Formula, Symmetry, Functional, Remark, Magnetic moment per atom [μ_B/atom]
yttrium borate, "R-3c, No. 167", GGA-PBEsol, -, 0.00
Ga16 In1 Os6 Sc6, "Fm-3m, No. 225", r²SCAN, -, 0.00
K2BaAuBO3, P63/mmc, r²SCAN, -, 0.00
As1 Dy1 O1 Zn1, "P4/nmm, No. 129", HSE, 4f moments left out, 0.00
Co2 Fe1, "I4/mmm, No. 139", r²SCAN, -, 2.19
O1 Si1 Ti3, "Cmcm, No. 63", r²SCAN, -, 0.00
Al2 Cd1 P4 Si1, "I-4, No. 82", r²SCAN+rVV10, -, 0.00
Al8 C7 Sr2, "R-3m, No. 166", r²SCAN, -, 0.00
Cl3 Cs1 Hg1, "P32, No. 145", r²SCAN+rVV10, -, 0.00
Al1 Ru2 Ti1, "I4/mmm, No. 139", r²SCAN, -, 0.00
Cu8 Hf1 O24 Ta7, "P2, No. 3", r²SCAN, the magnetic order is undecided, 0.03
Hf4 Nb8 Sb8 Si12 Te4 Tl1, "Cmmm, No. 65", r²SCAN+rVV10, -, 0.00
ferberite (FeWO4), P2/c, r²SCAN, -, 0.00
Nb4 S4 Ta1, "I4/m, No. 87", r²SCAN, -, 0.00
Cu16 Hg8 Pb1 Si7 Te32, "P-42m, No. 111", HSEsol, -, 0.00
Cu1 Lu1 Se2, "C2/m, No. 12", r²SCAN, -, 0.00